r2SCAN+rVV10 predicts that the etch step (*Ge)2(*SiF)GeF + HF(g) → (*Ge)(*SiF)GeF2 + *GeH (HF breaking the Ge-Ge back bond) on Si0.5Ge0.5(100)-(2×1) with one F per dimer atom (1.22 nm² cell) (remark: one random arrangement of the alloy) has a germanium-fluorine distance in the transition-state geometry, for the bond that forms of 1.96 Å, a germanium-hydrogen distance in the transition-state geometry, for the bond that forms of 1.91 Å, a fluorine-hydrogen distance in the transition-state geometry, for the bond that breaks of 1.10 Å, a Ge-Ge distance at the transition state, a bond that the reaction breaks of 3.09 Å and a lower-bound estimate of the imaginary harmonic frequency at the transition state of 451 cm-1.